Calculated properties

crystal & space group & system & theory & nearest-neighbour distance of N in the bulk, charge state +1 [Å] & Lowdin charge of N, bulk defect in charge state +1 [e] \\
\hline
silicon carbide (SiC) & P6$_{3}$mc & N on C's site at the Si core of the Frank partial of vacancy type, 4H, 1/4[0001] Burgers vector, ⟨11-20⟩ line, (0001) fault, lowest core configuration found, one defect per 12.3 Å of dislocation line & r²SCAN & 1.91 & -0.87 \\